DFT results

## monoclinic Pb5HgTe6(010) slab (C2/m), 20.3 Å slab
GGA-PBEsol results
remark: doubtful: the gap is so narrow that the bands may be crossed or inverted
theoretical direct gap Eg,dir: 0.359 eV